Simulation summary

[r²SCAN] Ba2TlVO6 in R-3 (remark: doubtful): mean atomic volume = 14.0 Å^3/atom